DFT results

compound & symmetry & case & method & calculated electronic band gap [eV] \\
\hline
MgVGe (magnesium vanadium germanide) & P4/nmm & at 4 GPa & HSEsol & 0.0 \\